First-principles data

| formula | symmetry | theory | computed E_gap [eV] |
|---|---|---|---|
| Cs2LiAlF6 | R-3m | HSE06 hybrid DFT | 9.59 |